Calculated properties

r2SCAN gives intermetallic Ca$_{13}$Ir$_2$ in #2 a Ca 3d PDOS at E$_F$ (states/eV/Ca atom) of 0.56 and an Ir 5d PDOS at E$_F$ (states/eV/Ir atom) of 0.098.

r2SCAN gives V$_2$GaN MAX phase a V 3d PDOS at E$_F$ (states/eV/V atom) of 1.21, a Ga 4s PDOS at E$_F$ (states/eV/Ga atom) of 0.021, a Ga 4p PDOS at E$_F$ (states/eV/Ga atom) of 0.10 and a N 2p PDOS at E$_F$ (states/eV/N atom) of 0.10.